Simulation summary

LaIr2Ge2 (P4/nmm) was studied in r2SCAN, where its colour CIELAB (L*) equals 75, its colour CIELAB (a*) equals 1, its colour CIELAB (b*) equals 6 and its colour CIELAB (C*) equals 7.
Within r2SCAN, LiRhCu6 (P-6m2) is found to have a colour CIELAB (L*) of 83, a colour CIELAB (a*) of 0.00, a colour CIELAB (b*) of 2 and a colour CIELAB (C*) of 2.